First-principles data

We ran DFT-HSE06 on Ba2MgS3 in No. 164 and found that its lowest q = 0 optical phonon frequency ν_opt (minus sign if imaginary) is 65.40 cm⁻¹.